* hydroxylated α-cristobalite SiO2(101) (single silanols, 4.9 OH/nm²), C atom (in C8H11O2Si; bonded to 2 C and Si) of the adsorbed product of the step O-H* + SiPh(OMe)3 → O-SiPh(OMe)2* + MeOH, adsorbate coverage of 0.61 per nm²: r2SCAN on r2SCAN+rVV10 geometries (remark: the product may have lower forms) net Bader charge of the carbon atom in the ground state -0.71 e, Bader charge of C with the core hole (hole charge included) -1.50 e, adsorbate's uptake of Bader electrons in response to core ionisation (overstates the charge transfer) 0.07
* 4H-silicon carbide (space group P63mc, no. 186), silicon self-interstitial, 4H polytype, charge +2, atom: C with 5 Si at 1.86 to 2.05 Å, 1.9 Å from the defect: r²SCAN net Bader charge on C in the ground state -2.84 e, Δq_Bader(C) relative to the pristine bulk -0.11 e
* Ru(0001) with a quarter monolayer of atomic oxygen adsorbed at hcp hollows in a (2×2) arrangement, C atom (bonded to 3 H and N; C-N 1.46 Å; one of 4 alike) of intact adsorbed ZrCp(NMe2)3, adsorbate coverage of 0.99 per nm²: r2SCAN on r2SCAN+rVV10 geometries net Bader charge of the carbon atom in the ground state 0.39 e, Bader charge of C with the core hole (hole charge included) -0.77 e, adsorbate's uptake of Bader electrons in response to core ionisation (overstates the charge transfer) 0.50, highest minus lowest initial-state C 1s core-level shift (CLS) among like atoms 0.25 eV
* clean (0001) face of Al2O3 in the alpha phase, C atom (in C4H10Ga; bonded to 3 H and C; C-C 1.53 Å) of reacted GaEt3 (split into C4H10Ga (on Al and O) and C2H5 (on Al)), adsorbate coverage of 0.73 per nm²: r2SCAN on r2SCAN+rVV10 geometries (remark: other products may be lower) net Bader charge of the carbon atom in the ground state -0.12 e, Bader charge of C with the core hole (hole charge included) -1.18 e, adsorbate's uptake of Bader electrons in response to core ionisation (overstates the charge transfer) 0.15
* bare amorphous InGaZnO4, C atom (bonded to 2 H, C and Zn, and to Zn of the surface) of intact adsorbed ZnEt2, coverage 0.86 per nm²: r2SCAN on r2SCAN+rVV10 geometries (remark: one small patch, and a learned potential made the glass; at best metastable, as a reacted form is lower) net Bader charge of the carbon atom in the ground state -0.46 e, Bader charge of C with the core hole (hole charge included) -1.21 e, adsorbate's uptake of Bader electrons in response to core ionisation (overstates the charge transfer) 0.29
* hydroxylated (-111) surface of monoclinic HfO2 with 2.3 terminal and 2.3 bridging OH groups per nm², C atom (bonded to O and 2 C) of intact adsorbed acetylacetone (enol), adsorbate coverage of 0.76 per nm²: r2SCAN on r2SCAN+rVV10 geometries (remark: at best metastable, as a reacted form is lower; a bond of the surface opens) net Bader charge of the carbon atom in the ground state 0.49 e, Bader charge of C with the core hole (hole charge included) -0.56 e, adsorbate's uptake of Bader electrons in response to core ionisation (overstates the charge transfer) 0.23
* bare Cu(111) surface, C atom (bonded to H and 2 C, and to Cu of the surface) of intact adsorbed hexafluoroacetylacetone (enol), adsorbate coverage of 1.14 per nm²: r2SCAN on r2SCAN+rVV10 geometries net Bader charge of the carbon atom in the ground state -0.09 e, Bader charge of C with the core hole (hole charge included) -1.23 e, adsorbate's uptake of Bader electrons in response to core ionisation (overstates the charge transfer) 0.72
* bare Co(0001) surface, C atom (in C4H4S; bonded to H and 2 C, and to Co of the surface; C-C 1.41 to 1.45 Å, C-surface Co 2.06 Å) of reacted thiophene (rearranged), adsorbate coverage of 1.19 per nm²: r2SCAN on r2SCAN+rVV10 geometries (remark: other products may be lower) net Bader charge of the carbon atom in the ground state -0.11 e, Bader charge of C with the core hole (hole charge included) -1.24 e, adsorbate's uptake of Bader electrons in response to core ionisation (overstates the charge transfer) 0.88
* bare (100)-oriented silicon surface with asymmetric dimers in a primitive (2×2) pattern, C atom (bonded to 3 H and N; one of 6 alike) of intact adsorbed Al(NMe2)3, adsorbate coverage of 0.85 per nm²: r2SCAN on r2SCAN+rVV10 geometries net Bader charge of the carbon atom in the ground state 0.24 e, Bader charge of C with the core hole (hole charge included) -0.81 e, adsorbate's uptake of Bader electrons in response to core ionisation (overstates the charge transfer) 0.22, highest minus lowest initial-state C 1s core-level shift (CLS) among like atoms 0.59 eV
* bare W(110) surface, C atom (in C2H5; bonded to 2 H and C, and to 3 W of the surface) of reacted GaEt3 (split into C4H10Ga (on W) and C2H5 (on W)), adsorbate coverage of 0.88 per nm²: r2SCAN on r2SCAN+rVV10 geometries (remark: other products may be lower) net Bader charge of the carbon atom in the ground state -0.55 e, Bader charge of C with the core hole (hole charge included) -1.23 e, adsorbate's uptake of Bader electrons in response to core ionisation (overstates the charge transfer) 0.72
* bare Mo(110) surface, C atom (in C2H6N; bonded to 3 H and N; one of 2 alike) of the adsorbed product of the step SiMe3* → SiMe2* + Me* (earlier: SiMe3(NMe2) dissociates at its bond to NMe2), adsorbate coverage of 0.89 per nm²: r2SCAN on r2SCAN+rVV10 geometries (remark: the product may have lower forms) net Bader charge of the carbon atom in the ground state 0.36 e, Bader charge of C with the core hole (hole charge included) -0.78 e, adsorbate's uptake of Bader electrons in response to core ionisation (overstates the charge transfer) 0.56
* Ir(111)-(2×2) with 0.25 ML of O in fcc sites, C atom (bonded to 2 C and N, and to Ir of the surface) of intact adsorbed aniline, adsorbate coverage of 0.98 per nm²: r2SCAN on r2SCAN+rVV10 geometries (remark: a bond of the surface opens) net Bader charge of the carbon atom in the ground state 0.20 e, Bader charge of C with the core hole (hole charge included) -0.81 e, adsorbate's uptake of Bader electrons in response to core ionisation (overstates the charge transfer) 0.90
* Ti3AlC(001)/m-HfO2(001)/Ti3AlC(001) stack, C atom (bonded to 6 Ti at 2.02 to 2.21 Å; 3.0 Å from the defect's centre; 1.9 Å into the electrode from the electrode's outer plane) at interstitial O (4.1 Å into the electrode from the electrode's outer plane) in a stack: r²SCAN (remark: one small model of the interface; the stack's own moments are left out) ground-state net Bader charge on the carbon atom -2.27 e
* gaseous (cyclopentadienyl)tris(dimethylamido)hafnium (HfCp(NMe2)3), C atom (bonded to H, 2 C and Hf; one of 5 alike), molecule in vacuo: r2SCAN on r2SCAN+rVV10 geometries net Bader charge of the carbon atom in the ground state -0.18 e, Bader charge of C with the core hole (hole charge included) -1.28 e, highest minus lowest initial-state C 1s core-level shift (CLS) among like atoms 0.06 eV
* gaseous N,N'-diisopropylformamidine (HiPr-fmd), C atom (bonded to 3 H and C; the higher in binding energy of 2 such; one of 2 alike), molecule in vacuo: r2SCAN on r2SCAN+rVV10 geometries net Bader charge of the carbon atom in the ground state 0.02 e, Bader charge of C with the core hole (hole charge included) -1.09 e, highest minus lowest initial-state C 1s core-level shift (CLS) among like atoms 0.31 eV
* bare CoSi2(111), ending in a Si-Co-Si trilayer, C atom (bonded to 2 H and 2 C) of intact adsorbed EtCOOH, coverage 0.91 per nm²: r2SCAN on r2SCAN+rVV10 geometries (remark: at best metastable, as a reacted form is lower; the hole is probably overscreened in this small cell; a charge-transfer final state, so the main line may lie higher) Bader charge of C with the core hole (hole charge included) -1.06 e, adsorbate's uptake of Bader electrons in response to core ionisation (overstates the charge transfer) 0.57
* β-Si3N4(0001) surface with 6.0 NH2 and 6.0 NH groups per nm², C atom (in C4H11NSi; bonded to H, N and C) of the adsorbed product of the step N-SiH2(NEt2)* + H → N-SiH2(NEtCHMe)* + H2 (earlier: SiH2(NEt2)2 binds at N-H and loses NEt2 as HNEt2), adsorbate coverage of 0.67 per nm²: r2SCAN on r2SCAN+rVV10 geometries (remark: the product may have lower forms) net Bader charge of the carbon atom in the ground state 0.34 e, Bader charge of C with the core hole (hole charge included) -0.63 e, ground-state spin moment localized on C 0.40 Bohr magnetons, site-resolved C spin moment after core-hole creation 0.28 Bohr magnetons, adsorbate's uptake of Bader electrons in response to core ionisation (overstates the charge transfer) 0.17
* gaseous (hexafluoroacetylacetonato)(vinyltrimethylsilane)copper (Cu(hfac)(vtms)), C atom (bonded to 3 F and C; one of 2 alike), molecule in vacuo: r2SCAN on r2SCAN+rVV10 geometries net Bader charge of the carbon atom in the ground state 1.86 e, Bader charge of C with the core hole (hole charge included) 0.90 e
* distorted form of the adsorbate-free c-TaN(100) surface, C atom (bonded to 3 H and Si; one of 3 alike) of intact adsorbed SiMe3Cl, adsorbate coverage of 0.65 per nm²: r2SCAN on r2SCAN+rVV10 geometries (remark: the thin slab distorts; the surface is metastable, as it has a lower form; at best metastable, as a reacted form is lower) net Bader charge of the carbon atom in the ground state -0.76 e, highest minus lowest initial-state C 1s core-level shift (CLS) among like atoms 0.16 eV
* gaseous triethylantimony (SbEt3), C atom (bonded to 3 H and C; one of 3 alike), isolated molecule: r2SCAN on r2SCAN+rVV10 geometries net Bader charge of the carbon atom in the ground state 0.00 e, Bader charge of C with the core hole (hole charge included) -1.11 e
* additional C atom in a-Ta4N5, in one cell, at the highest saddle of the easiest endless path, with nearby atoms N 1.50, Ta 2.02, Ta 2.06, Ta 2.37 Å away: r²SCAN (remark: a learned potential made the glass) net Bader charge of the carbon atom -0.85 e, approximate partial atomic volume of carbon 5.6 Å^3, maximum host-atom displacement d_max (found for nitrogen) 0.85 Å
* bare, unpassivated (-111) surface of the monoclinic polymorph of ZrO2, C atom (in C9H24HfN3; bonded to 2 H, N and C; one of 3 alike) of the adsorbed product of the step Hf(NEtMe)4 → Hf(NEtMe)3* + NEtMe*, adsorbate coverage of 0.75 per nm²: r2SCAN on r2SCAN+rVV10 geometries (remark: the product may have lower forms) net Bader charge of the carbon atom in the ground state 0.40 e, Bader charge of C with the core hole (hole charge included) -0.73 e, adsorbate's uptake of Bader electrons in response to core ionisation (overstates the charge transfer) 0.17, highest minus lowest initial-state C 1s core-level shift (CLS) among like atoms 0.20 eV
* bare, unpassivated (110) RuAl, C atom (in CO; bonded to O, and to 2 Ru of the surface) of reacted W(CO)6 (split into C4O4W (on Al and Ru) and 2 × CO (on Ru)), adsorbate coverage of 1.00 per nm²: r2SCAN on r2SCAN+rVV10 geometries (remark: other products may be lower) net Bader charge of the carbon atom in the ground state 0.63 e, Bader charge of C with the core hole (hole charge included) -0.02 e, adsorbate's uptake of Bader electrons in response to core ionisation (overstates the charge transfer) 1.11
* bare, unpassivated (110) NiAl, C atom (bonded to 2 H, N and C; one of 2 alike) of intact adsorbed SiH3(NEt2), adsorbate coverage of 1.08 per nm²: r2SCAN on r2SCAN+rVV10 geometries net Bader charge of the carbon atom in the ground state 0.33 e